DFT results

compound, system, method, remark, "log10 of the net rate per site in s⁻¹, ignoring competing reactions (150 °C)", "log10 of the net rate per site in s⁻¹, ignoring competing reactions (250 °C)", "log10 of the net rate per site in s⁻¹, ignoring competing reactions (350 °C)"
clean Ru(0001), "reaction [C2H2N3]H* + Hf(NMe2)4 → [C2H2N3]Hf(NMe2)3* + HNMe2 (Hf(NMe2)4 = tetrakis(dimethylamido)hafnium) at a full inhibitor layer of 1,2,4-triazole (bound by triazole → C2H3N3*; 3.8 per nm²), less one molecule per cell,, 1.57 nm² surface unit cell, gas-phase pressure of 10 Pa", transition-state theory on rev-vdW-DF2//r²SCAN+rVV10, "not checked against measurements; from a constrained structure, not a true saddle; the separated products may be too high; the top may be a constrained point on the way into the layer; with estimated vibrations", 1.7, 0.2, -0.8